Formula, Space group, Method, Remark, "E_mix (ref. Ga4Te2SeS and Al4Te2SeS, both P3m1) [meV per atom]"
trigonal AlGa3Te2SeS, "P3m1, No. 156", r2SCAN+rVV10, doubtful: it includes the strain energy of another functional's geometry, 15.84